wurtzite MgTe [P63mc], Hf_Mg center, 1 in 18
functional: r2SCAN+D3(BJ)
total magnetization of the cell: 2 μ_B
maximum spin magnetic moment on a single atom: 1.135 μ_B

orthorhombic Mg7ZnO8 [Pmmm], neutral V_Mg center (site 3 of 4), 32-atom cell
functional: DFT (PBEsol)
total magnetization of the cell: 2.003 μ_B
maximum spin magnetic moment on a single atom: 0.245 μ_B

CdI2-type SiS2 [P-3m1], Re_Si center, 1 in 24
functional: r2SCAN+rVV10
total magnetization of the cell: 3 μ_B
maximum spin magnetic moment on a single atom: 1.807 μ_B

cubic NaPbIrH6 [F-43m], Mn_Ir center, 1 in 4
functional: AM05
total magnetization of the cell: 2 μ_B
maximum spin magnetic moment on a single atom: 1.931 μ_B